dissociative electron attachment to gas-phase Ni(PF3) giving Ni⁻ + PF3
functional: PBE0-D3(BJ)//ωB97X-D3(BJ)
remark: not checked against measurements; the double hybrid and the other functionals disagree
thermodynamic threshold (T = 0 K): 0.09 eV

gas-phase ion-pair formation e⁻ + Zr(CF3)(OMe)3 → Zr(OMe)3⁺ + CF3⁻ + e⁻
functional: PBE0-D3(BJ)//ωB97X-D3(BJ)
remark: not checked against measurements
thermodynamic threshold (T = 0 K): 7.46 eV

gas-phase negative ion formation via e⁻ + SnBr2I → SnBr2⁻ + I
functional: ωB97M-V//ωB97X-D3(BJ)
remark: not checked against measurements
thermodynamic threshold (T = 0 K): -0.94 eV

gas-phase dissociative ionization e⁻ + ZnCl(iPr-amd) → ZnCl + iPr-amd⁺ (rearranged) + 2 e⁻, iPr-amd: N,N'-diisopropylacetamidinato
functional: B2GP-PLYP-D3(BJ)//ωB97X-D3(BJ)
remark: not checked against measurements
thermodynamic threshold (T = 0 K): 9.33 eV

the gas-phase ion-pair formation e⁻ + TiMeF3 → TiF3⁻ + CH3⁺ + e⁻
functional: B2GP-PLYP-D3(BJ)//ωB97X-D3(BJ)
remark: not checked against measurements
thermodynamic threshold (T = 0 K): 11.29 eV

gas-phase ion-pair formation e⁻ + RhCp(cod) → Rh(cod)⁺ + Cp⁻ + e⁻, cod: 1,5-cyclooctadiene
functional: ωB97M-V//ωB97X-D3(BJ)
remark: not checked against measurements
thermodynamic threshold (T = 0 K): 8.10 eV

electron-impact ionization of [GaF3]2(g) with fragmentation (ion: GaF3⁺, neutral: GaF3, outgoing electrons: 2)
functional: B2GP-PLYP-D3(BJ)//ωB97X-D3(BJ)
remark: not checked against measurements
thermodynamic threshold (T = 0 K): 15.86 eV

gas-phase dissociative electron attachment e⁻ + WMe6 → WMe5⁻ + CH3
functional: ωB97M-V//ωB97X-D3(BJ)
remark: not checked against measurements
thermodynamic threshold (T = 0 K): 0.48 eV

gas-phase ion-pair formation e⁻ + AlMe(NEt2) → AlMe⁺ + NEt2⁻ + e⁻
functional: ωB97M-V//ωB97X-D3(BJ)
remark: not checked against measurements
thermodynamic threshold (T = 0 K): 9.24 eV

gas-phase electron-impact dissociative ionization e + Rh(C2H4)(CO) → Rh(C2H4)⁺ + CO + 2e
functional: CCSD(T)//ωB97X-D3(BJ)
remark: not checked against measurements
thermodynamic threshold (T = 0 K): 8.89 eV

the gas-phase dissociative ionization e⁻ + MoF2Cl → MoFCl⁺ + F + 2 e⁻
functional: PBE0-D3(BJ)//ωB97X-D3(BJ)
remark: not checked against measurements
thermodynamic threshold (T = 0 K): 13.97 eV

gas-phase dissociative ionization e⁻ + TiF(NMe2) → TiF + NMe2⁺ + 2 e⁻
functional: PBE0-D3(BJ)//ωB97X-D3(BJ)
remark: not checked against measurements; a ground state's spin is unsure; the ion is taken intact, though it has a lower isomer
thermodynamic threshold (T = 0 K): 12.11 eV

gas-phase dissociative ionization e⁻ + Ta(NtBu)(OH)3 → Ta(OH)3⁺ + NtBu + 2 e⁻
functional: ωB97M-V//ωB97X-D3(BJ)
remark: not checked against measurements
thermodynamic threshold (T = 0 K): 12.08 eV

gas-phase dissociative electron attachment e⁻ + Ni(MeCp)(allyl) → Ni(MeCp)⁻ + allyl
functional: PBE0-D3(BJ)//ωB97X-D3(BJ)
remark: not checked against measurements; a ground state's spin is unsure
thermodynamic threshold (T = 0 K): 2.22 eV

gas-phase ion-pair formation e⁻ + InH2(OMe) → InH(OMe)⁺ + H⁻ + e⁻
functional: r2SCAN-D4//ωB97X-D3(BJ)
remark: not checked against measurements
thermodynamic threshold (T = 0 K): 9.22 eV

gas-phase EI fragmentation GeClBr3 + e⁻ → [GeClBr2]⁺ + Br + 2e⁻
functional: B2GP-PLYP-D3(BJ)//ωB97X-D3(BJ)
remark: not checked against measurements
thermodynamic threshold (T = 0 K): 11.29 eV

the gas-phase dissociative electron attachment e⁻ + MoCl2 → MoCl + Cl⁻
functional: B2GP-PLYP-D3(BJ)//ωB97X-D3(BJ)
remark: not checked against measurements
thermodynamic threshold (T = 0 K): 0.44 eV

gas-phase negative ion formation via e⁻ + SiCl3Br → SiCl3⁻ + Br
functional: B2GP-PLYP-D3(BJ)//ωB97X-D3(BJ)
remark: not checked against measurements
thermodynamic threshold (T = 0 K): 1.02 eV

dissociative attachment process e + RuH2F → F⁻ + RuH2 in the gas phase
functional: r2SCAN-D4//ωB97X-D3(BJ)
remark: not checked against measurements; a species has a lower, rearranged form
thermodynamic threshold (T = 0 K): 1.07 eV

dissociative electron ionisation of an isolated YH molecule into Y⁺, neutral H and 2 outgoing electrons
functional: ωB97M-V//ωB97X-D3(BJ)
remark: not checked against measurements; a ground state's spin is unsure; spin-contaminated
thermodynamic threshold (T = 0 K): 8.97 eV

the gas-phase dissociative electron attachment e⁻ + HfCl3(NiPr2) → HfCl2(NiPr2)⁻ + Cl
functional: PBE0-D3(BJ)//ωB97X-D3(BJ)
remark: not checked against measurements
thermodynamic threshold (T = 0 K): 4.65 eV

the gas-phase dissociative electron attachment e⁻ + O2CH → HCO⁻ + O, parent molecule: the neutral radical of the formato ligand
functional: r2SCAN-D4//ωB97X-D3(BJ)
remark: not checked against measurements
thermodynamic threshold (T = 0 K): 4.37 eV

dissociative attachment process e + SrH2 → H⁻ + SrH in the gas phase
functional: B2GP-PLYP-D3(BJ)//ωB97X-D3(BJ)
remark: not checked against measurements
thermodynamic threshold (T = 0 K): 1.75 eV

dissociative ionization of gaseous MoF5(SH) by electron impact to give MoF5 + SH⁺ + 2 e⁻
functional: PBE0-D3(BJ)//ωB97X-D3(BJ)
remark: not checked against measurements
thermodynamic threshold (T = 0 K): 11.62 eV